MnIrGe2 (P21); DFT (r2SCAN); N(E_F) including spin-orbit coupling 0.42 per eV per atom
In7 Pt2 Sc1 (I4/mmm, no. 139); DFT (r2SCAN); N(E_F) including spin-orbit coupling 0.39 per eV per atom
Au6 Ca1 Ge2 (P4/mmm, no. 123); DFT (r2SCAN); N(E_F) including spin-orbit coupling 0.30 per eV per atom
Al16 Ir7 Ti6 (Fm3̄m, no. 225); DFT (r2SCAN); N(E_F) including spin-orbit coupling 0.60 per eV per atom; cohesive energy E_c including the spin-orbit interaction 5.32 eV atom⁻¹
Ag1 Ge4 Ir3 La2 (P4̄m2, no. 115); DFT (r2SCAN); N(E_F) including spin-orbit coupling 0.49 per eV per atom
Cu4 Ga1 Te5 (R3m, no. 160); r2SCAN+rVV10; N(E_F) including spin-orbit coupling 0.52 per eV per atom
Nd1 Pt5 (P6/mmm, no. 191); DFT (r2SCAN); N(E_F) including spin-orbit coupling 0.66 per eV per atom
Ir3 Mn1 (C2/m, no. 12); DFT (r2SCAN); N(E_F) including spin-orbit coupling 0.72 per eV per atom; cohesive energy E_c including the spin-orbit interaction 5.83 eV atom⁻¹
Al1 La1 Pt4 (Cmmm, no. 65); DFT (r2SCAN); N(E_F) including spin-orbit coupling 0.29 per eV per atom; cohesive energy E_c including the spin-orbit interaction 5.73 eV atom⁻¹
Ir1 Ni2 Sc8 (C2/m, no. 12); DFT (r2SCAN); N(E_F) including spin-orbit coupling 0.76 per eV per atom; cohesive energy E_c including the spin-orbit interaction 4.77 eV atom⁻¹
As4 Hf2 Ni2 Rh2 Ti1 (Pm, no. 6); DFT (r2SCAN); N(E_F) including spin-orbit coupling 0.59 per eV per atom
Sb1 Ti4 (Imma, no. 74); DFT (r2SCAN); N(E_F) including spin-orbit coupling 0.76 per eV per atom